When SbGaO2Se (space group P4mm) (-0.75% biaxial strain in the (001) plane) is calculated with DFT (PBEsol), the median energy of optical excitations is 4.310 eV, the E_strain is 1.395 meV atom⁻¹ and the average of the two in-plane principal stresses (tension taken as positive) is -1.778 GPa.